DFT results

cadmium telluride, Cl–H defect pair (Cl(Te)–H(i)), q = 0 by r2SCAN meta-GGA -> q_Bader(Te) averaged over 4 atoms 5.1 Å from the defect center -0.58 e, q_Bader(Cd) averaged over 2 atoms 5.1 Å from the defect center 0.59 e